copper gallium ditelluride(11$\bar{2}$0) surface (P3m1), 8.5 Å film by PBEsol => surface formation energy 0.3 J/m2
Ru$_6$NbTa$_2$Ti$_3$ (I4/mmm), neutral Ta on the Ti site (TaTi) (site 1 of 2), 24-atom cell, from the pure elements by r²SCAN+SOC (remark: doubtful: it includes the strain energy of another functional's geometry) => E$_f$ 1.2 eV
Au$_4$Ti$_3$ (I4/mmm) by PBEsol => minimum optical phonon frequency ω$_{min}$ at the Γ point (imaginary modes negative) 63.24 cm^-1
Ti$_2$TaSi$_3$(1 0 0) surface (P2/m), 11.2 Å film by r2SCAN => average nearest-neighbor distance ⟨d$_{NN}$⟩ 2.563 Å, film thickness t from the outermost nuclear positions 10.06 Å, shortest nearest-neighbor distance 2.509 Å
AgBaSb (P$\bar{6}$m2), Bi substituting for Sb (BiSb) (site 2 of 2), 1 in 12 by PBEsol => energy of substitution 0.4 eV
Au$_6$Zr$_2$Sc(1 0 0) surface (C2/m), 8.6 Å film by r2SCAN => surface formation energy 1.8 J/m2
PdLaGeN (P4/nmm), O substituting for N (ON), 1 in 8 by MACE-MPA-0 (machine-learned potential) => energy of substitution -2.7 eV
double perovskite CoCa$_2$TeO$_6$, neutral vacancy on the O sublattice (VO) (site 3 of 3), 40-atom cell by HSE06 => average outward displacement of the defect's nearest neighbors 0.004 Å, largest host-atom relaxation distance 0.159 Å
Cu$_4$Ni$_2$Y (I4/mmm) by HSE12s+SOC => electronic DOS in a window of about ±0.2 eV centered on the Fermi energy 0.323 states/eV per atom
Nb$_3$Ge$_2$(1 0 0) surface (P4/mbm), 3.4 Å film by r2SCAN => average nearest-neighbor distance ⟨d$_{NN}$⟩ 2.706 Å, film thickness t from the outermost nuclear positions 2.275 Å, shortest nearest-neighbor distance 2.678 Å
Al$_5$Ga$_2$As$_2$Sb$_5$ (R3m), neutral Ga on the Sb site (GaSb) (site 5 of 5), 42-atom cell, from the pure elements by LDA (remark: doubtful: it includes the strain energy of another functional's geometry) => E$_f$ 1.5 eV
WRu2Zn (Fm-3m), neutral Zn-on-W antisite, 32-atom cell by r2SCAN => average outward displacement of the defect's nearest neighbors 0.015 Å, largest host-atom relaxation distance 0.019 Å